First-principles data

Crystal	Symmetry	Case	Method	Remark	Result
ordered Sn$_{0.25}$Si$_{0.25}$Ge$_{0.5}$(110) slab	#44	11.8 Å thick hydrogen-passivated film	LAK	-	ionization energy 4.66 eV
Ag$_2$Zn$_5$Al	#139	substitutional Li impurity at the Zn site (Li$_{Zn}$) (next to 4 Ag, 2 Al and 6 Zn), 1-in-20 replacement	r²SCAN	-	cell length a 5.546 angstrom; c 7.827 angstrom; average distance from the dopant site to its 12 nearest neighbors 2.773 angstrom; relative change in volume per atom -0.469 %
TiTaIr$_2$	#123	substitutional Nb impurity at the Ta site (Nb$_{Ta}$), 1-in-8 replacement	LDA	doubtful: it includes the strain energy of another functional's geometry	substitution energy 0.08 eV
At$_2$Br	#5	two-dimensional (2D) nanosheet, 3-layer-thick film	HSE06+D3(BJ)	-	CBM effective mass 0.60 m_0
Mg$_2$Cr$_2$O$_7$(110) slab	#12	t$_{film}$ = 9.9 Å	HSEsol	-	ionization energy 6.02 eV
Ti$_2$MoAl$_5$	#123	neutral antisite Mo on the Ti sublattice (Mo$_{Ti}$) (site 2 of 2), periodic cell with 32 atoms	LDA	-	density of states within about 0.4 eV of the Fermi energy 0.701 states/eV per atom
CdHg$_2$SeTe$_2$	#8	neutral vacancy on the Se sublattice (V$_{Se}$), relative to the pure elements, supercell of 36 atoms	vdW-DF3-opt1	doubtful: it includes the strain energy of another functional's geometry	formation energy 1.67 eV
InSnSb(11$\bar{2}$0) slab	#160	t$_{film}$ = 8.5 Å	PET-MAD-S 1.6 (machine-learned potential)	-	surface formation energy 0.33 J m-2
ZrTi2Nb2N5	I4mm	C substituting for N (next to 5 Ti and 1 Zr), 1 in 25	r²SCAN	-	cell length a 3.096 angstrom; c 22.14 angstrom; average distance from the dopant site to its 6 nearest neighbors 2.134 angstrom; relative change in volume per atom 0.252 %
Sr$_2$Zn$_4$AlGe$_3$	#115	-	HISS	-	density of states within about 0.4 eV of the Fermi energy 0.181 states/eV per atom
YRu2Ga2B	P4/mmm	neutral Ru-on-Ga antisite, 24-atom cell, from the pure elements	WC	doubtful: it includes the strain energy of another functional's geometry	formation energy 2.25 eV
Cs$_2$PdH$_2$(001) slab	#58	t$_{film}$ = 13.6 Å	LDA	doubtful: it includes the strain energy of another functional's geometry	surface formation energy 0.23 J m-2
ordered Pt$_3$Si$_{0.5}$Ge$_{0.5}$	#121	-	MS-B86bl	doubtful: it includes the strain energy of another functional's geometry	enthalpy of mixing ΔH$_{mix}$ from the I4/mcm end members Pt$_3$Ge and Pt$_3$Si 3.368 meV atom⁻¹
MnFe$_2$Ga	#71	-	PBEsol+SOC	-	density of states within about 0.2 eV of the Fermi energy 0.991 states/eV per atom; largest local magnetic moment (spin contribution) 1.986 μ_B; magnitude of the largest atomic orbital magnetic moment 0.053 μ_B
Cs$_2$CdGeS$_2$O$_2$	#5	-	PBEsol	-	cell volume per atom 25.1 Å3/atom
Nb$_2$CN(11$\bar{2}$0) slab	#187	t$_{film}$ = 4.5 Å	r²SCAN	-	density of states within about 0.2 eV of the Fermi energy 0.678 states/eV per atom
Ni3Ag3Sn2	Pmm2	neutral Ni vacancy (site 1 of 2), 32-atom cell	HISS	-	density of states within about 0.4 eV of the Fermi energy 0.353 states/eV per atom
CuBSSe(010) slab	#9	t$_{film}$ = 10.8 Å	BEEF-vdW	doubtful: it includes the strain energy of another functional's geometry	surface formation energy 0.26 J m-2
ordered Ga$_{0.6}$Al$_{0.4}$P$_{0.8}$Sb$_{0.1}$As$_{0.1}$	#6	-	mBEEF	doubtful: it includes the strain energy of another functional's geometry	enthalpy of mixing ΔH$_{mix}$ from the R3m end members Ga$_3$Al$_2$P$_4$As and Ga$_3$Al$_2$P$_4$Sb 2.308 meV atom⁻¹
Sc$_3$InAl$_2$N$_6$	#47	-	HSE06	-	calculated widest gap in the density of states around E$_F$ 1.899 eV; calculated E$_{LUMO}$ − E$_{HOMO}$ 1.899 eV
SrIr$_2$In$_9$	#191	neutral vacancy on the Ir sublattice (V$_{Ir}$), periodic cell with 36 atoms	r2SCAN+D3(BJ)-ATM+SOC	-	density of states within about 0.4 eV of the Fermi energy 0.314 states/eV per atom
VMo$_3$Ga$_2$C$_2$	#156	neutral antisite Mo on the vanadium sublattice (Mo$_{V}$), relative to the pure elements, supercell of 32 atoms	OFR2	doubtful: it includes the strain energy of another functional's geometry	formation energy 0.86 eV
Nb$_2$AlC MAX phase	#194	substitutional Fe impurity at the Al site (Fe$_{Al}$), 25% Fe-doped	PBEsol	-	density of states within about 0.4 eV of the Fermi energy 0.430 states/eV per atom; spin polarisation of the electronic states near the Fermi level -2.13 %; M$_{tot}$ per cell 1.051 μ_B; largest local magnetic moment (spin contribution) 1.302 μ_B
LaRhSn2	Cmcm	(100) surface, 6.8 Å film	HSE06	-	work function φ 3.66 eV